First-principles data

Formula & Symmetry & Functional & Remark & Result \\
\hline
VNiP & Pnma & r2SCAN & - & phonon cutoff frequency 420 cm-1; average phonon frequency 261 cm-1; Debye characteristic temperature from the first moment of the phonon spectrum 501 K; maximum phonon gap 73 cm-1; ZPVE 48.6 meV atom⁻¹; heat capacity per unit mass at constant volume and 298 K 0.462 kJ/(kg K) \\
Ag$_{2}$CaSe$_{2}$ & P$\bar{3}$m1, No. 164 & r2SCAN & - & phonon cutoff frequency 234 cm-1; highest Γ-point LO phonon wavenumber 232 cm-1; average phonon frequency 111 cm-1; Debye characteristic temperature from the first moment of the phonon spectrum 213 K; maximum phonon gap 0 cm-1; ZPVE 20.7 meV atom⁻¹ \\
antifluorite dilithium telluride & Fm$\bar{3}$m, No. 225 & r2SCAN & - & phonon cutoff frequency 400 cm-1; highest Γ-point LO phonon wavenumber 335 cm-1; average phonon frequency 214 cm-1; Debye characteristic temperature from the first moment of the phonon spectrum 411 K; maximum phonon gap 117 cm-1; ZPVE 39.8 meV atom⁻¹ \\
pyrophyllite dehydroxylate (Al$_{2}$Si$_{4}$O$_{11}$) & - & r2SCAN+rVV10 & - & phonon cutoff frequency 1253 cm-1; highest Γ-point LO phonon wavenumber 1253 cm-1; average phonon frequency 549 cm-1; Debye characteristic temperature from the first moment of the phonon spectrum 1052 K; maximum phonon gap 17 cm-1; ZPVE 102.0 meV atom⁻¹ \\
AgC3N2H6S & P-1 & r2SCAN+rVV10 & - & phonon cutoff frequency 3497 cm-1; highest Γ-point LO phonon wavenumber 3497 cm-1; average phonon frequency 1087 cm-1; Debye characteristic temperature from the first moment of the phonon spectrum 2085 K; maximum phonon gap 825 cm-1; ZPVE 202.2 meV atom⁻¹ \\
MoV$_{2}$Se$_{2}$S$_{4}$ & P3m1, No. 156 & r2SCAN+rVV10 & has imaginary modes; may be too low, without LO-TO splitting & phonon cutoff frequency 435 cm-1 \\
ULaO$_{2}$Cl$_{2}$ & P4mm, No. 99 & r2SCAN+U & - & phonon cutoff frequency 531 cm-1; highest Γ-point LO phonon wavenumber 529 cm-1; average phonon frequency 214 cm-1; Debye characteristic temperature from the first moment of the phonon spectrum 410 K; maximum phonon gap 0 cm-1; ZPVE 39.8 meV atom⁻¹ \\
MnAsS$_{4}$ & C2/m, No. 12 & r2SCAN+rVV10 & - & phonon cutoff frequency 388 cm-1; average phonon frequency 234 cm-1; Debye characteristic temperature from the first moment of the phonon spectrum 450 K; maximum phonon gap 0 cm-1; ZPVE 43.6 meV atom⁻¹; heat capacity per unit mass at constant volume and 298 K 0.517 kJ/(kg K) \\